Computed values

Calculations on Ga6As5Sb (P-4m2) with PBEsol yield a mean atomic volume of 23.6 Å^3/atom.
Calculations on In3Ga3Sb5P (Cm) with PET-OMat-S+D3(BJ) (machine-learned potential) yield a mean atomic volume of 30.2 Å^3/atom.